First-principles data

According to N12, copper on the silver site (CuAg) in Y2Pd5Ag in I4/mmm, tetragonal (1 in 4) (remark: doubtful: it includes the strain energy of another functional's geometry) has a substitutional energy of 0.08 eV.